DFT results

According to PBE, IrTe (P63/mmc) has a ρ$_{calc}$ of 12.82 g cm⁻³, a decomposition energy (negative if stable) of 311 meV atom⁻¹, a crystal binding energy relative to isolated atoms of 4.77 eV/atom and a density of states at the Fermi energy of 0.54 per eV per atom.

At the r2SCAN level, tetragonal B$_2$InNdRh$_6$ (P4/mmm, No. 123) shows a ρ$_{calc}$ of 10.27 g cm⁻³ and a density of states at the Fermi energy of 0.623 per eV per atom.

At the PBE level, KF (F-43m) shows a ρ$_{calc}$ of 1.83 g cm⁻³, a decomposition energy (negative if stable) of 84 meV atom⁻¹ and a crystal binding energy relative to isolated atoms of 3.64 eV/atom. Measurements on KF (Fm-3m) find a cohesive energy of 3.77 eV per atom (enthalpy of atomisation). Measurements on KF (carobbiite, Fm-3m) find a density of 2.48 g/cm³.

According to r2SCAN, trigonal BeSb$_2$ (P-3m1, No. 164) has a ρ$_{calc}$ of 5.35 g cm⁻³, a crystal binding energy relative to isolated atoms of 2.87 eV/atom and a density of states at the Fermi energy of 0.161 per eV per atom.

At the r²SCAN+U level, trigonal Ag$_2$Cl$_6$Mn (P-31m, No. 162) shows a ρ$_{calc}$ of 4.02 g cm⁻³ and a density of states at the Fermi energy of 0.376 per eV per atom.

At the r2SCAN level, rhombohedral C$_2$N$_3$Rb (R3, No. 146) (non-spin-polarized) shows a ρ$_{calc}$ of 2.95 g cm⁻³ and a crystal binding energy relative to isolated atoms of 5.26 eV/atom.

According to r²SCAN+rVV10, rhombohedral F$_6$MoRu (R-3, No. 148) has a ρ$_{calc}$ of 5.12 g cm⁻³, a decomposition energy (negative if stable) of 128 meV atom⁻¹ and a crystal binding energy relative to isolated atoms of 4.49 eV/atom.

At the r2SCAN level, hexagonal lithium osmate (P6$_3$22, No. 182) shows a ρ$_{calc}$ of 8.90 g cm⁻³, a decomposition energy (negative if stable) of 21 meV atom⁻¹, a crystal binding energy relative to isolated atoms of 5.14 eV/atom and a density of states at the Fermi energy of 0.04 per eV per atom.